MgSc2ZrO (P4/mmm) | SOGGA11 | electronic DOS in a window of about ±0.4 eV centered on the Fermi energy: 0.666 states/eV per atom